Simulation summary

KSrF4 (space group I4_1/amd) by DFT-r2SCAN => width of the energy range where the principal components of Re ε differ in sign 2.45 eV, interband ε_2 averaged over 800–2500 nm 0.32
Y3RhIr2ZnIn2 (space group Amm2) by DFT-r2SCAN => width of the energy range where the principal components of Re ε differ in sign 0.00 eV, interband ε_2 averaged over 800–2500 nm 47
SrAg2ZnAl (space group Imm2) by DFT-r2SCAN => width of the energy range where the principal components of Re ε differ in sign 0.00 eV, interband ε_2 averaged over 800–2500 nm 32
TiWN2 (space group P4/mmm) by DFT-r2SCAN => width of the energy range where the principal components of Re ε differ in sign 0.00 eV, interband ε_2 averaged over 800–2500 nm 37